Computed values

formula & system & functional & remark & initial-state Ga 1s core-level binding energy shift relative to the Ga average in the defect-free film [eV] & change in the atom's initial-state Ga 1s binding energy on introducing the defect [eV] \\
\hline
a-InGaZnO$_4$ & Ga atom (bonded to 4 O; 2.89 Å from the defect) at interstitial H (charge -1; as a hydroxyl; nearest metals Ga at 2.4 Å, Ga at 2.5 Å, Zn at 2.8 Å, Ga at 2.9 Å and Ga at 3.1 Å) & DFT-r2SCAN & not checked against measurements; a learned potential made the glass; metals trap two of the electrons, and in HSE06 such forms are almost never as stable as charge +1; without the cell's charged background, about 0.2 eV higher per unit of positive charge; with the core hole its sign may differ & 0.23 & 0.10 \\